Calculations on a neutral In-on-Si antisite in Cu2In2SiS6 in Cc (44-atom cell, from the pure elements) with r²SCAN+rVV10 yield a ΔEf of 2.15 eV.